First-principles data

c-In₂O₃, pair made of Mo on the In site and a H interstitial, In site with 6 O ligands, mean bond length 2.19 Å, net spin moment 1 μB when the charge is +3 and 2 μB when it is +2 / DFT-HSE06 (remark: the pair isn't bound at some charges; such values missed their lab check) / E(q = +3, Req of q = +2) − E(q = +3, Req of q = +3) 1.03 eV / S (q = +3, from the q = +2 geometry) 22 / effective mode energy in charge state +3, one-dimensional +3/+2 configuration coordinate 44 meV / effective mode energy in charge state +2, one-dimensional +3/+2 configuration coordinate 41 meV
orthorhombic HfO₂ in Pca2₁, W on the Hf site, total magnetization (μB): 3 for q = -1, 2 for q = -2 / DFT-r2SCAN (remark: one charge is never the lowest (negative U); such values missed their lab check) / E(q = -1, Req of q = -2) − E(q = -1, Req of q = -1) 1.43 eV / S (q = -1, from the q = -2 geometry) 60 / effective mode energy in charge state -1, one-dimensional -1/-2 configuration coordinate 20 meV / effective mode energy in charge state -2, one-dimensional -1/-2 configuration coordinate 21 meV / FWHM at 0 K of the luminescence from hole capture by a centre of charge -2 0.49 eV
rutile SnO₂, Sn vacancy, total magnetic moment 0 μB for q = 0 and 1 μB for q = -1, metastable configuration at q = 0 / DFT-r2SCAN (remark: the same atoms are lower as another defect; a lower electronic state was found; from an extrapolated curve; such values missed their lab check) / E(q = -1, Req of q = 0) − E(q = -1, Req of q = -1) 3.09 eV
wurtzite ZnO in P6₃mc, pair made of Ga on the Zn site and an O vacancy, total magnetic moment 0 μB for q = +3 and 1 μB for q = +2, metastable configuration at q = +2 / HISS (remark: one charge is never the lowest (negative U); the pair isn't bound at some charges; such values missed their lab check) / E(q = +3, Req of q = +2) − E(q = +3, Req of q = +3) 1.34 eV / S (q = +3, from the q = +2 geometry) 73 / effective mode energy in charge state +3, one-dimensional +3/+2 configuration coordinate 16 meV / effective mode energy in charge state +2, one-dimensional +3/+2 configuration coordinate 17 meV / FWHM at 0 K of the luminescence from hole capture by a centre of charge +2 0.45 eV
2H-MoS₂ in P6₃/mmc, N on the S site, total magnetization (μB): 1 for q = 0, 0 for q = -1 / DFT-r2SCAN (remark: depends on the cell's size; such values missed their lab check) / E(q = 0, Req of q = -1) − E(q = 0, Req of q = 0) 0.02 eV / S (q = 0, from the q = -1 geometry) 0.51 / effective mode energy in charge state 0, one-dimensional 0/-1 configuration coordinate 28 meV / E(q = -1, Req of q = 0) − E(q = -1, Req of q = -1) 0.02 eV / S (q = -1, from the q = 0 geometry) 0.53 / effective mode energy in charge state -1, one-dimensional 0/-1 configuration coordinate 30 meV
cubic Al₈SbAs₇ in F4̄3m, B on the Sb site, atomically ordered alloy / DFT-HSE06 (remark: may be too deep; unreliable, as a larger cell changes the relaxation energy greatly) / Franck–Condon shift for electron capture at charge -1 0.28 eV / average phonon energy ⟨ħω⟩ for electron trapping at a defect of charge -1 47 meV
hexagonal La₂O₃ in P3̄m1, N on the O site, total magnetic moment 0 μB for q = +1 and 1 μB for q = 0, metastable configuration at q = 0 / DFT-r2SCAN (remark: one charge is never the lowest (negative U); such values missed their lab check) / E(q = +1, Req of q = 0) − E(q = +1, Req of q = +1) 1.01 eV / S (q = +1, from the q = 0 geometry) 41 / effective mode energy in charge state +1, one-dimensional +1/0 configuration coordinate 19 meV / effective mode energy in charge state 0, one-dimensional +1/0 configuration coordinate 19 meV
zircon-type ZrSiO₄, Si vacancy, total magnetic moment 0 μB for q = -2 and 1 μB for q = -3, metastable configuration at q = -2 / DFT-HSE06 (remark: one charge is never the lowest (negative U); a lower electronic state was found; such values missed their lab check) / E(q = -2, Req of q = -3) − E(q = -2, Req of q = -2) 2.34 eV / E(q = -3, Req of q = -2) − E(q = -3, Req of q = -3) 4.67 eV
hexagonal BN, B vacancy, total magnetization (μB): 2 for q = -1, 1 for q = -2 / DFT-r2SCAN (remark: such values missed their lab check) / E(q = -1, Req of q = -2) − E(q = -1, Req of q = -1) 1.33 eV / E(q = -2, Req of q = -1) − E(q = -2, Req of q = -2) 0.77 eV
cubic CaF₂ in Fm3̄m, F vacancy, total magnetization (μB): 0 for q = +1, 1 for q = 0 / HISS (remark: such values missed their lab check) / E(q = +1, Req of q = 0) − E(q = +1, Req of q = +1) 2.01 eV / S (q = +1, from the q = 0 geometry) 58 / effective mode energy in charge state +1, one-dimensional +1/0 configuration coordinate 30 meV / E(q = 0, Req of q = +1) − E(q = 0, Req of q = 0) 2.00 eV / S (q = 0, from the q = +1 geometry) 53 / effective mode energy in charge state 0, one-dimensional +1/0 configuration coordinate 33 meV
beta-Ga₂O₃, pair made of Ca on the Ga site and a Ga vacancy, Ga site of CN 4 (mean Ga–O 1.84 Å) plus Ga site of CN 6 (mean Ga–O 2.00 Å), net spin 2 μB at charge +2, 1 μB at charge +1, metastable at charges +2 and +1 / DD-r²SCAN (remark: one charge is never the lowest (negative U); the same atoms are lower as another defect; may be a broken-symmetry spin state; from an extrapolated curve; such values missed their lab check) / E(q = +2, Req of q = +1) − E(q = +2, Req of q = +2) 1.16 eV / S (q = +2, from the q = +1 geometry) 28
HfZrO₄ in Pc, S on the O site, O site, 2 Hf + 2 Zr neighbours at a mean 2.19 Å, net moment 1 μB at charge +5 and 0 μB at charge +4, metastable form at charge +5 / HISS (remark: it has rearranged away from the named sites; one charge is never the lowest (negative U); an unsure charge correction; a lower structure may be missing; such values missed their lab check) / E(q = +5, Req of q = +4) − E(q = +5, Req of q = +5) 1.07 eV / S (q = +5, from the q = +4 geometry) 31 / effective mode energy in charge state +5, one-dimensional +5/+4 configuration coordinate 29 meV / E(q = +4, Req of q = +5) − E(q = +4, Req of q = +4) 1.32 eV / S (q = +4, from the q = +5 geometry) 37 / effective mode energy in charge state +4, one-dimensional +5/+4 configuration coordinate 31 meV